Calculated properties

crystal; case; functional; remark; distance from the removed atom's site to the nearest scandium after ionic relaxation [angstrom]; distance from the removed atom's site to the nearest nitrogen after ionic relaxation [angstrom]; distance from the removed atom's site to the nearest aluminum after ionic relaxation [angstrom]
a shorted capacitor of wurtzite Al0.67Sc0.33N (0001) between Ti-ended TiN(111) electrodes; 8 cation planes thick, ordered alloy with zigzag chains of the rarer cation, rock-salt TiN strained to fit the film, abrupt single-domain model, polarized from bottom to top, with one N vacancy in the layer of cation plane 2 from the bottom, one per 55 Å², neutral cell; r2SCAN+rVV10; "not checked against measurements; the electrode is strained by up to 5.6%"; 2.18; 2.96; 1.90